PET-OMat-S (machine-learned potential) predicts that ordered Ga0.75Al0.25P (Pmm2) (-1% axial strain in the [001] direction) has a V/N of 21 A^3/atom.

PET-OMAD-S (machine-learned potential) gives ordered Sn0.75Si0.75Ge0.5C (Cm) a G_VRH of 37.12 GPa and a modulus of elasticity (Hill average) of 100.7 GPa.

PBEsol gives C40 TaGe2 (-4.5% (10-10) biaxial strain) a mean density of states in a window of roughly ±0.2 eV centred on EF of 0.330 states/eV per atom.

PBEsol predicts that TaPt2Se4Te2 (C2/m) has an E_form of -0.3 eV/atom.